DFT results

indium zinc oxide (amorphous, 1 In per 2 Zn), In atom (neighbours O at 2.08, 2.13, 2.14 and 2.19 Å; nearest metal Zn at 3.09 Å; 1.88 Å from the defect) at an O vacancy (charge +1; the missing O was bonded to 4 In; nearest metals In at 1.9 Å, In at 2.1 Å, In at 2.5 Å, Zn at 2.9 Å and In at 2.9 Å)
functional: r²SCAN
remark: a learned potential made the glass; it may ionize in a larger cell; this form is never the stable one in HSE06
Ns↑ − Ns↓ in the atom's PAW sphere: 0.030 electrons
p-projected spin density integrated over the atomic PAW sphere: 0.020 electrons
on-site d spin population (PAW sphere): 0.010 electrons

gas-phase reaction LaCp2(NHMe) → LaCp2 + NHMe
functional: a collision-limit estimate on r²SCAN-D4//PBE0-D3(BJ)
remark: not checked against measurements
log10 of an upper bound on the high-pressure rate constant in s⁻¹ at 200 °C: -19.4
log10 of an upper bound on the high-pressure rate constant in s⁻¹ at 300 °C: -12.8
log10 of an upper bound on the high-pressure rate constant in s⁻¹ at 400 °C: -8.2

AlF* and N(CH3)2* formation from Al(N(CH3)2)F* on the NiAl(110) surface terminated by aluminum and nickel
functional: harmonic transition-state theory on RPBE//rev-vdW-DF2
log10 of the forward rate constant in s⁻¹ at 200 °C: 0.4
log10 of the forward rate constant in s⁻¹ at 300 °C: 2.6
log10 of the forward rate constant in s⁻¹ at 400 °C: 4.0
log10 kb (s⁻¹ per site, unit coverages) at 300 °C: 10.1

Ga2O3 (amorphous), O atom (bonded to 4 Ga; 3.25 Å from the defect) at an O vacancy (charge 0; the missing O was bonded to 3 Ga; nearest metals Ga at 1.7 Å, Ga at 1.9 Å, Ga at 3.1 Å, Ga at 3.2 Å and Ga at 3.7 Å)
functional: HSE06 on r²SCAN geometries
remark: such values missed their lab check; a learned potential made the glass; includes a lasting rearrangement of the glass
oxygen-17 quadrupolar coupling C_Q: -2.82 MHz

α-quartz SiO2(0001) with 9.7 geminal silanols per nm², etch step (*O)SiF3 + HCl(g) + H2O(g) → *OH + H2O(g) + SiClF3(g) (HCl breaking the last Si-O back bond, with H2O as the proton's relay; once the site has reacted with 1 HF), 1.44 nm² cell
functional: HSE06-D3(BJ)//r²SCAN+rVV10 with a ωB97M-V cluster correction
remark: r2SCAN+rVV10 missed its lab check on barriers; a proton is already shared or passed in the adsorbed state
E(TS) − E(adsorbed reactants): 1.28 eV

SiO2-covered Si3N4, Si atom (bonded to 3 N at 1.76 to 1.82 Å and 1 Si at 2.38 Å; 1.6 Å from the defect's centre; 6.0 Å into the amorphous Si3N4 from the interface) at an N vacancy (charge -1; 4.6 Å into the amorphous Si3N4 from the interface) in a stack
functional: PBEsol ΔSCF on HSE06 geometries
remark: atoms' shifts narrowly missed their lab check; one small model of the interface; the frozen core made Si's shifts 12% too large in test molecules
silicon 2p binding energy minus its average over the interior of the amorphous Si3N4 lacking the defect: -1.04 eV
Si 2p initial-state shift with respect to the average binding energy in the interior of the amorphous Si3N4 without the defect: -0.62 eV
final-state term in ΔEB(Si 2p), taking the interior mean of the defect-free amorphous Si3N4 as zero: -0.42 eV

three-layer MoS2/WS2/MoS2 van der Waals heterostructure in the AbA CaC AcA configuration (listed from the bottom up), bottom-up stacking notation, uppercase anions, strained into a commensurate 1×1 cell
functional: r²SCAN+rVV10
remark: not checked against measurements
CBM weight on layer 2 from the bottom: 0.00 %
CBM weight on layer 3 from the bottom: 100 %

gaseous BuPO3H2, name: butylphosphonic acid
functional: ωB97M-V//ωB97X-D3(BJ)
remark: not checked against measurements; more diffuse functions might bind the anion more; the ion is at best metastable
adiabatic electron affinity EA_ad: -0.40 eV
first VDE of the corresponding monoanion: 0.00 eV